DFT results

| compound | system | theory | remark | result |
|---|---|---|---|---|
| Ca + Br system (two neutral atoms in free space) | lowest electronic state found, relative to the separate atoms | scalar-relativistic MP2 | not checked against measurements | V(r = 0.9 Å) 193.7 eV; V(r = 1 Å) 128.4 eV; V(r = 1.1 Å) 85.99 eV; V(r = 1.3 Å) 40.89 eV; V(r = 1.4 Å) 28.44 eV; V(r = 1.5 Å) 19.03 eV |
| As + Cd system (two neutral atoms in free space) | lowest electronic state found, relative to the separate atoms | scalar-relativistic Hartree-Fock | not checked against measurements | V(r = 0.3 Å) 9685.8 eV; V(r = 0.35 Å) 6505.5 eV; V(r = 0.4 Å) 4592.9 eV; V(r = 0.45 Å) 3267.5 eV; V(r = 0.5 Å) 2325.7 eV; V(r = 0.6 Å) 1273.4 eV |
| an isolated pair of neutral Zn and Br atoms | lowest electronic state found, relative to the separate atoms | scalar-relativistic Hartree-Fock | not checked against measurements | V(r = 0.6 Å) 937.4 eV; V(r = 0.7 Å) 546.2 eV; V(r = 0.8 Å) 306.4 eV; V(r = 0.9 Å) 179.8 eV; V(r = 1 Å) 110.3 eV; V(r = 1.1 Å) 69.90 eV |
| an isolated pair of neutral B and Zn atoms | lowest electronic state found, relative to the separate atoms | scalar-relativistic CCSD(T) | not checked against measurements | V(r = 0.8 Å) 62.28 eV; V(r = 0.9 Å) 39.64 eV; V(r = 1 Å) 26.00 eV; V(r = 1.1 Å) 17.26 eV; V(r = 1.2 Å) 11.43 eV; V(r = 1.3 Å) 7.505 eV |
| an isolated pair of neutral Si and Kr atoms | lowest electronic state found, relative to the separate atoms | scalar-relativistic ωB97M-V | not checked against measurements | V(r = 1.1 Å) 73.58 eV; V(r = 1.2 Å) 50.47 eV; V(r = 1.3 Å) 34.34 eV; V(r = 1.4 Å) 23.27 eV; V(r = 1.5 Å) 15.75 eV; V(r = 1.6 Å) 10.68 eV |
| H + P system (two neutral atoms in free space) | lowest electronic state found, relative to the separate atoms | scalar-relativistic PBE0 | not checked against measurements | V(r = 0.25 Å) 252.4 eV; V(r = 0.3 Å) 178.5 eV; V(r = 0.35 Å) 132.3 eV; V(r = 0.4 Å) 100.7 eV; V(r = 0.45 Å) 77.50 eV; V(r = 0.5 Å) 59.76 eV |
| Ti + Sn system (two neutral atoms in free space) | lowest electronic state found, relative to the separate atoms | scalar-relativistic r2SCAN | not checked against measurements; r2SCAN's free Ti atom has a configuration that isn't the lowest in CCSD(T) | V(r = 1 Å) 158.7 eV; V(r = 1.1 Å) 107.1 eV; V(r = 1.2 Å) 71.54 eV; V(r = 1.3 Å) 47.68 eV; V(r = 1.4 Å) 31.43 eV; V(r = 1.5 Å) 20.48 eV |
| Mg + Sr system (two neutral atoms in free space) | lowest electronic state found, relative to the separate atoms | scalar-relativistic PBE0 | not checked against measurements | V(r = 1.8 Å) 8.163 eV; V(r = 2 Å) 5.261 eV; V(r = 2.2 Å) 3.624 eV; V(r = 2.4 Å) 2.378 eV; V(r = 2.6 Å) 1.576 eV; V(r = 2.8 Å) 1.000 eV |
| Se + Kr system (two neutral atoms in free space) | lowest electronic state found, relative to the separate atoms | scalar-relativistic r2SCAN | not checked against measurements | V(r = 0.3 Å) 7898.3 eV; V(r = 0.35 Å) 5320.2 eV; V(r = 0.4 Å) 3713.9 eV; V(r = 0.45 Å) 2647.2 eV; V(r = 0.5 Å) 1950.4 eV; V(r = 0.6 Å) 1099.6 eV |
| Te + Bi system (two neutral atoms in free space) | lowest electronic state found, relative to the separate atoms | scalar-relativistic ωB97M-V | not checked against measurements; lacks spin-orbit coupling, which matters here | V(r = 1.2 Å) 161.9 eV; V(r = 1.3 Å) 107.3 eV; V(r = 1.4 Å) 71.78 eV; V(r = 1.5 Å) 48.16 eV; V(r = 1.6 Å) 32.07 eV; V(r = 1.8 Å) 13.17 eV |
| Na + Ta system (two neutral atoms in free space) | lowest electronic state found, relative to the separate atoms | scalar-relativistic PBE0 | not checked against measurements | V(r = 0.25 Å) 7659.9 eV; V(r = 0.3 Å) 4895.0 eV; V(r = 0.35 Å) 3245.4 eV; V(r = 0.4 Å) 2243.2 eV; V(r = 0.45 Å) 1600.6 eV; V(r = 0.5 Å) 1163.9 eV |
| Ti + Cs system (two neutral atoms in free space) | lowest electronic state found, relative to the separate atoms | scalar-relativistic CCSD(T) | not checked against measurements | V(r = 1.6 Å) 20.11 eV; V(r = 1.8 Å) 9.728 eV; V(r = 2 Å) 4.671 eV; V(r = 2.2 Å) 2.272 eV; V(r = 2.8 Å) 0.227 eV |
| Ti + Hg system (two neutral atoms in free space) | lowest electronic state found, relative to the separate atoms | scalar-relativistic Hartree-Fock | not checked against measurements | V(r = 0.3 Å) 9878.0 eV; V(r = 0.35 Å) 6618.2 eV; V(r = 0.4 Å) 4537.5 eV; V(r = 0.45 Å) 3199.4 eV; V(r = 0.5 Å) 2324.3 eV; V(r = 0.6 Å) 1301.7 eV |
| Al + P system (two neutral atoms in free space) | lowest electronic state found, relative to the separate atoms | scalar-relativistic CCSD(T) | not checked against measurements | V(r = 0.125 Å) 9982.5 eV; V(r = 0.15 Å) 7345.2 eV; V(r = 0.2 Å) 4302.2 eV; V(r = 0.25 Å) 2703.3 eV; V(r = 0.3 Å) 1806.4 eV; V(r = 0.35 Å) 1278.0 eV |
| Li + Ni system (two neutral atoms in free space) | lowest electronic state found, relative to the separate atoms | scalar-relativistic ωB97M-V | not checked against measurements | V(r = 0.7 Å) 59.26 eV; V(r = 0.8 Å) 34.06 eV; V(r = 0.9 Å) 19.84 eV; V(r = 1 Å) 11.87 eV; V(r = 1.1 Å) 7.367 eV; V(r = 1.2 Å) 4.757 eV |
| an isolated pair of neutral Ca and Ge atoms | lowest electronic state found, relative to the separate atoms | scalar-relativistic ωB97M-V | not checked against measurements | V(r = 1.8 Å) 4.586 eV; V(r = 2 Å) 2.235 eV; V(r = 2.2 Å) 0.551 eV; V(r = 2.4 Å) -0.540 eV |
| Se + In system (two neutral atoms in free space) | lowest electronic state found, relative to the separate atoms | scalar-relativistic LDA | not checked against measurements | V(r = 0.3 Å) 10007.4 eV; V(r = 0.35 Å) 6756.2 eV; V(r = 0.45 Å) 3374.3 eV; V(r = 0.5 Å) 2416.4 eV; V(r = 0.6 Å) 1346.4 eV; V(r = 0.7 Å) 806.0 eV |
| Ca + Cu system (two neutral atoms in free space) | lowest electronic state found, relative to the separate atoms | scalar-relativistic MP2 | not checked against measurements | V(r = 0.6 Å) 565.1 eV; V(r = 0.7 Å) 312.9 eV; V(r = 0.8 Å) 185.6 eV; V(r = 0.9 Å) 115.6 eV; V(r = 1 Å) 73.41 eV; V(r = 1.1 Å) 46.56 eV |
| Rh + Cd system (two neutral atoms in free space) | lowest electronic state found, relative to the separate atoms | scalar-relativistic r2SCAN | not checked against measurements | V(r = 0.8 Å) 589.2 eV; V(r = 0.9 Å) 360.5 eV; V(r = 1 Å) 230.4 eV; V(r = 1.1 Å) 149.8 eV; V(r = 1.2 Å) 97.96 eV; V(r = 1.3 Å) 63.95 eV |
| an isolated pair of neutral Ar and Sc atoms | lowest electronic state found, relative to the separate atoms | scalar-relativistic MP2 | not checked against measurements | V(r = 1.1 Å) 62.31 eV; V(r = 1.2 Å) 43.68 eV; V(r = 1.3 Å) 30.78 eV; V(r = 1.4 Å) 21.81 eV; V(r = 1.5 Å) 15.57 eV; V(r = 1.6 Å) 10.88 eV |
| H + Hg system (two neutral atoms in free space) | lowest electronic state found, relative to the separate atoms | scalar-relativistic Hartree-Fock | not checked against measurements | V(r = 0.07 Å) 8613.2 eV; V(r = 0.1 Å) 4899.4 eV; V(r = 0.125 Å) 3343.6 eV; V(r = 0.15 Å) 2383.3 eV; V(r = 0.2 Å) 1323.6 eV; V(r = 0.25 Å) 813.2 eV |
| Ag + Hg system (two neutral atoms in free space) | lowest electronic state found, relative to the separate atoms | scalar-relativistic MP2 | not checked against measurements | V(r = 1.6 Å) 24.34 eV; V(r = 1.8 Å) 9.668 eV; V(r = 2 Å) 3.468 eV; V(r = 2.2 Å) 0.957 eV; V(r = 2.4 Å) 0.025 eV; V(r = 2.6 Å) -0.260 eV |
| Ca + Ni system (two neutral atoms in free space) | lowest electronic state found, relative to the separate atoms | scalar-relativistic ωB97M-V | not checked against measurements | V(r = 0.2 Å) 10461.9 eV; V(r = 0.25 Å) 6434.5 eV; V(r = 0.3 Å) 4126.0 eV; V(r = 0.35 Å) 2772.9 eV; V(r = 0.4 Å) 1952.2 eV; V(r = 0.45 Å) 1425.9 eV |
| S + Hf system (two neutral atoms in free space) | lowest electronic state found, relative to the separate atoms | scalar-relativistic PBE0 | not checked against measurements | V(r = 0.6 Å) 864.4 eV; V(r = 0.7 Å) 507.5 eV; V(r = 0.8 Å) 313.4 eV |